Compound; Case; Functional; Remark; Result
amorphous GeO2; one N2 molecule, at one cell's bottleneck, in a ring of 7 Ge and 7 O atoms, centred 2.38 Å from the nearest atom of the undisturbed glass, closest contact N to O 2.70 Å, at the transition state; r2SCAN+rVV10; a learned potential made the glass; "highest harmonic vibrational wavenumber of the guest in the rigid glass 2490 1/cm; 2nd largest harmonic wavenumber of the guest species with the host immobilized 240 1/cm; harmonic wavenumber ν̃ of the 3rd highest guest mode in a rigid glass matrix 220 1/cm; ω_harm of the guest (4th highest mode, fixed host) 150 1/cm; ω_harm of the guest (5th highest mode, fixed host) 90 1/cm"
GeSe₂ glass; one H2 molecule, at one cell's bottleneck, centred 2.59 Å from the nearest atom of the undisturbed glass, closest contact H to Se 2.77 Å, at the transition state; r2SCAN+rVV10; a learned potential made the glass; "highest harmonic vibrational wavenumber of the guest in the rigid glass 4340 1/cm; 2nd largest harmonic wavenumber of the guest species with the host immobilized 560 1/cm; harmonic wavenumber ν̃ of the 3rd highest guest mode in a rigid glass matrix 420 1/cm; ω_harm of the guest (4th highest mode, fixed host) 370 1/cm; ω_harm of the guest (5th highest mode, fixed host) 140 1/cm"
borosilicate glass with an atomic ratio B:Si = 4:15 (modeled as Si₃₀B₈O₇₂); one He atom, at one cell's bottleneck, in a ring of 8 Si and 8 O atoms, centred 2.14 Å from the nearest atom of the undisturbed glass, closest contact He to O 2.36 Å, at the transition state; r2SCAN+rVV10; the glass is a bond-switching model; "highest harmonic vibrational wavenumber of the guest in the rigid glass 430 1/cm; 2nd largest harmonic wavenumber of the guest species with the host immobilized 170 1/cm"
Sc₂O₃ glass; one triplet O2 molecule, at one cell's bottleneck, centred 1.96 Å from the nearest atom of the undisturbed glass, closest contact O to O 2.02 Å, at the transition state; r2SCAN+rVV10; "a learned potential made the glass; bonds of the glass change; the search can miss sites where the gas takes an electron or reacts; for the intact gas, which may also react with the glass; the gas is partly an ion, which semilocal DFT favours; some of the gas's spin passes to the glass; a lower path may be missing"; "highest harmonic vibrational wavenumber of the guest in the rigid glass 950 1/cm; 2nd largest harmonic wavenumber of the guest species with the host immobilized 530 1/cm; harmonic wavenumber ν̃ of the 3rd highest guest mode in a rigid glass matrix 430 1/cm; ω_harm of the guest (4th highest mode, fixed host) 350 1/cm; ω_harm of the guest (5th highest mode, fixed host) 330 1/cm"